Computed values

crystal & symmetry & case & functional & result \\
\hline
hexagonal YZrCu$_{2}$Ga$_{2}$ & P$\bar{6}$m2 & - & PBEsol & lowest optical-branch frequency at the BZ center (negative for an imaginary mode) 77.94 1/cm \\
rhombohedral ScAlNAs & R3m & lattice parameters set to GaAlNAs values & r2SCAN & density of states within about 0.2 eV of the Fermi energy 0.082 states/eV per atom \\
HfTiMn4 & F-43m & - & PBEsol & magnetic moment per atom 0.4 μB per atom \\
trigonal ordered Ba$_{0.5}$Sr$_{0.5}$SO$_{4}$ & P$\bar{3}$m1 & - & r2SCAN+D3(BJ)-ATM & average electron effective mass 0.68 m0 \\